Q: What does HSE give for C2H8NO6P [P21/c]?
A: The calculated VBM–CBM gap is 7.15 eV.